DFT results

Within RPBE on r2SCAN geometries, Al migration by the interstitial mechanism in Ni3Si (Pm-3m) (remark: not checked against measurements; a lower, disordered structure isn't counted) is found to have a migration barrier (within the (100) plane) of 0.96 eV, a migration barrier (in all three dimensions) of 1.12 eV and a solution energy at the highest saddle (against bulk Al) of 3.44 eV.
Interstitial manganese diffusion in TiTaN2 (titanium tantalum nitride) (I41/amd) (an ordered alloy) was studied in RPBE on r2SCAN geometries (remark: not checked against measurements), where its migration barrier (along [100]) equals 0.69 eV, its migration barrier (in all three dimensions) equals 0.77 eV and its solution energy at the highest saddle (against bulk Mn) equals 6.20 eV.
diffusion of the pair of substitutional Cl and a vacancy on Cu sites along the (101)[010] symmetric tilt grain boundary in θ-CuAl2 was studied in RPBE (remark: not checked against measurements; the defect's lowest form includes an antisite, and might come apart; a path might leave an antisite behind; a lower structure of the clean boundary exists; a lower path may exist), where its migration barrier (along [010]) equals 2.13 eV, its migration barrier (along [-101]) equals 2.13 eV, its migration barrier in the easiest direction minus the bulk's equals 0.96 eV and its migration barrier in the easiest direction minus the bulk's, plus the segregation energy equals -0.22 eV.
Lanthanum diffusion via vacancies in IrSi (iridium monosilicide) (Pnma) (on Si's site, paired with a vacancy of Si, axes b < a < c) was studied in RPBE on r2SCAN geometries (remark: not checked against measurements; an upper bound; activation energies built on it missed their lab check), where its migration barrier (along [010]) equals 2.12 eV, its upper bound on the migration barrier (within the (001) plane) equals 2.87 eV and its upper bound on the migration barrier (in all three dimensions) equals 2.99 eV.
Vanadium diffusion via vacancies in MoSi2 (molybdenum disilicide) (I4/mmm) (on Mo's site, paired with a vacancy of Mo) was studied in r2SCAN (remark: not checked against measurements; an upper bound; activation energies built on it missed their lab check), where its migration barrier (within the (001) plane) equals 6.32 eV, its upper bound on the migration barrier (in all three dimensions) equals 8.41 eV and its top of the highest hop in which the guest moves (above the lowest guest-vacancy pair) equals 5.62 eV.
Within RPBE on r2SCAN geometries, calcium diffusion via vacancies in RuSi (ruthenium monosilicide) (Pm-3m) (on Ru's site, paired with a vacancy of Ru) (remark: not checked against measurements; an upper bound; activation energies built on it missed their lab check) is found to have a migration barrier (in all three dimensions) of 3.15 eV and a top of the highest hop in which the guest moves (above the lowest guest-vacancy pair) of 1.67 eV.
Within PBEsol on r2SCAN geometries, interstitial zinc diffusion in TiSi2 (titanium disilicide) (Cmcm) (axes a < c < b) (remark: not checked against measurements) is found to have a migration barrier (along [100]) of 1.61 eV, a migration barrier (within the (010) plane) of 1.65 eV, a migration barrier (in all three dimensions) of 2.48 eV and a solution energy at the highest saddle (against bulk Zn) of 5.24 eV.
Within PBEsol, interstitial gold diffusion in rutile stannic oxide (P42/mnm) (path: the lowest for long-range travel along one line, charge +1) (remark: not checked against measurements) is found to have a migration barrier of 0.22 eV, a migration volume (positive if pressure raises the barrier) of -3.0 Å³, a slope of the migration barrier with tensile biaxial strain in the (001) plane of 68 meV/% and a slope of the migration barrier with tensile strain under uniaxial stress along [100] of 13 meV/%.
Interstitial antimony diffusion in Ti2AlC (titanium aluminum carbide) (P63/mmc) was studied in PBEsol on r2SCAN geometries (remark: not checked against measurements), where its migration barrier (within the (001) plane) equals 1.38 eV, its upper bound on the migration barrier (in all three dimensions) equals 9.17 eV and its solution energy at the highest saddle (against bulk Sb) equals 1.28 eV.
diffusion of the pair of substitutional Cu and a vacancy on Ni sites along the Σ9 (221)[1-10] symmetric tilt grain boundary in CsCl-type NiAl was studied in RPBE (remark: not checked against measurements; a path might leave an antisite behind; a lower path may exist), where its migration barrier (along [11-4]) equals 2.44 eV, its migration barrier in the easiest direction minus the bulk's equals -0.51 eV and its migration barrier in the easiest direction minus the bulk's, plus the segregation energy equals -1.04 eV.
diffusion of the interstitial O along the coincidence interface of tetragonal MoSi2(110) with Si-terminated 3C-SiC(111) (matched at 4:9 surface cells, rotated by 0.1°, SiC strained by -2% and -2.3%) was studied in PBEsol (remark: the same calculation in r2SCAN missed its lab check; an idealized interface), where its migration barrier (along [-111]) equals 1.86 eV, its migration barrier (in the plane, perpendicular to [-111]) equals 1.86 eV, its migration barrier in the easiest direction minus the bulk's equals 0.99 eV and its migration barrier in the easiest direction minus the bulk's, plus the segregation energy equals -3.04 eV.
diffusion of the Si vacancy along the coincidence interface of Si-terminated NiSi2(111) with Ta-terminated WC-type TaN(0001) (matched at 7:12 surface cells, rotated by 10.9°, TaN strained by -1% and -1%) was studied in RPBE (remark: the same calculation in r2SCAN missed its lab check; an idealized interface), where its migration barrier (along [-101]) equals 1.11 eV, its migration barrier (along [1-21]) equals 1.11 eV, its migration barrier in the easiest direction minus the bulk's equals -0.09 eV and its migration barrier in the easiest direction minus the bulk's, plus the segregation energy equals -0.11 eV.